Computed values

At the r2SCAN+U+rVV10 level, Tl2Mn3F8 (space group C2/m) shows a shear modulus μ of 8 GPa and a Young's modulus E of 23 GPa. At the r2SCAN+rVV10 level, AgAu7 (space group Fm-3m) shows a magnetic moment per atom of 0.0 μB per atom. According to HSE06, KNa3Ga4Se6 (space group C2/m) has a calculated minimum direct energy gap of 2.13 eV and a calculated band gap including spin-orbit coupling of 2.11 eV. At the r2SCAN level, the tetragonal TiAuGa2 (212) surface (space group P4/mmm, tetragonal) shows a surface energy per unit area of 1.4 J m⁻². According to r2SCAN+U, a neutral O vacancy in monoclinic FeAlO(PO4) (space group P21/c, monoclinic) (O-rich) has a formation energy E_f of 5.1 eV. At the r2SCAN level, half-Heusler YPdBi shows a magnetic moment per atom of 0.0 μB per atom. According to r2SCAN, the monoclinic SrZrSi2O7 (110) surface (space group P21/c, monoclinic) has a surface energy per unit area of 1.2 J m⁻². At the RPBE level, the rhombohedral Fe2Co2Ge (01-15) surface (space group R-3m, rhombohedral) shows an energy of hydrogen adsorption with the revised Perdew–Burke–Ernzerhof (RPBE) functional of -0.51 eV, a CH3 adsorption energy using the revised PBE functional of Hammer, Hansen and Nørskov of 0.70 eV and a H adsorption energy minus CH3 adsorption energy (RPBE) of -1.21 eV. At the r2SCAN level, monoclinic YSb3O9 (space group P21/m, monoclinic) shows a ρ of 6.25 g/cm³, a signed distance to the hull of all other phases (positive above) of -17 meV atom⁻¹ and an E_coh of 4.86 eV per atom. According to HSE06, monoclinic ZnSnSbAs (space group Cc, monoclinic) has a p-type Fermi surface complexity factor calculated with the HSE06 hybrid functional of 1.3, a smallest principal hole effective mass (HSE06) of 0.08 m0, a HSE06 hole effective mass along the heaviest direction of 0.76 m0, a minimum same-k energy spacing between the topmost valence band and the next near the valence band maximum in HSE06 of 0.09 eV, an assured hole complexity factor calculated with the HSE06 hybrid functional of 1.3 and an assured valence-band density of states effective mass at the HSE06 level of 0.22 m0. According to r2SCAN, orthorhombic BiInTe (space group Pnma, orthorhombic) has a splitting between the spin-up and spin-down conduction band minima of 0.00 eV, an energy of the next band above the CBM at the same k-point, relative to the CBM of 1.52 eV, a minimum splitting between the top two valence bands near the VBM of 0.03 eV, a smallest principal effective mass of holes of 0.35 m0, a m_h* along the heaviest direction of 3.05 m0 and a magnitude of the exchange splitting of the valence band edge of 0.00 eV. At the r2SCAN level, the trigonal Rh2AlSi2 (11-20) surface (space group P-3m1, trigonal) shows a work function Φ of 4.9 eV. At the r2SCAN level, the cubic perovskite BaBiO3 (100) surface shows a work function Φ of 4.8 eV. At the r2SCAN level, the hexagonal CaPt5 (11-21) surface (space group P6/mmm, hexagonal) shows a surface energy per unit area of 1.6 J m⁻². At the r2SCAN level, tetragonal Sr2CoRu3Si4 (space group P-4m2, tetragonal) shows a B_0 of 83 GPa. According to HSEsol, trigonal Ba4Nb2O9 (space group P321, trigonal) has a calculated minimum direct energy gap of 5.34 eV, a calculated band gap including spin-orbit coupling of 5.23 eV, a ρ of 5.83 g/cm³ and a signed distance to the hull of all other phases (positive above) of -35 meV atom⁻¹.